Compound	Symmetry	Method	Shear modulus [GPa]	Young's modulus [GPa]
Co3TiO8	P2_1/c	r2SCAN meta-GGA	100	263
La3YCr4O16	P1	r2SCAN+U	44	117
SrNd3Te4	P6_3mc	r2SCAN meta-GGA	27	69
K2BaOs4O12	R-3	r2SCAN+rVV10	34	90